* NbV4C3 (P63/mmc), at 5 GPa: SCAN density of states within about 0.4 eV of the Fermi energy 0.590 states/eV per atom
* Fe2CoPd (Cmmm), (010)-plane biaxial strain: +2%: PBEsol (remark: doubtful) elastic strain energy 2.145 meV/atom